[r²SCAN+rVV10] Y3BiAs in Pnma: E_form = -1.16 eV/atom
[r²SCAN+U] Cu2Cr2O7 (copper(I) dichromate) in #15: Cu 3d orbital occupancy per atom = 9.2, band center ε_3d − E_VBM of occupied Cu states = -4.10 eV, Cr 3d orbital occupancy per atom = 3.9, band center ε_3d − E_VBM of occupied Cr states = -4.99 eV, O 2p orbital occupancy per atom = 4.8, band center ε_2p − E_VBM of occupied O states = -4.47 eV
[DFT-r2SCAN] rock-salt cerium monosulfide: Ce 5d orbital occupancy per atom = 2.1, Ce 4f orbital occupancy per atom = 1.2, barycentre of the filled part of the Ce 4f band referenced to the Fermi energy = -0.53 eV, S 3p orbital occupancy per atom = 4.5, barycentre of the filled part of the S 3p band referenced to the Fermi energy = -4.73 eV
[DFT-r2SCAN] YPt2Cu2 in I4/mmm: real part ε_1 of the complex permittivity for 633 nm light = -1.7, imaginary part of the dielectric constant at a wavelength of 633 nm = 21